| compound | system | method | remark | O-O bond length [Å] | highest harmonic wavenumber of the defect's atoms, with the host held [cm-1] | mean Bader charge of that O [e] |
|---|---|---|---|---|---|---|
| interstitial O in loosely packed, low-density amorphous InGaZnO<sub>4</sub> (5.53 g/cm³) | charge 0, as a peroxide ion, with O bonded to Zn at 2.06 Å, Ga at 2.28 Å, In at 2.38 Å, and O bonded to Zn at 2.01 Å, In at 2.19 Å | DFT (r2SCAN) | a learned potential made the glass | 1.495 | 833 | -0.70 |
| amorphous indium gallium zinc oxide (In:Ga:Zn = 2:1:2 in atomic ratio) with interstitial oxygen | charge 0, as a peroxide ion, with O bonded to Ga at 1.88 Å, In at 2.24 Å, and O bonded to In at 2.19 Å, In at 2.24 Å | DFT (r2SCAN) | a learned potential made the glass | 1.493 | 864 | -0.70 |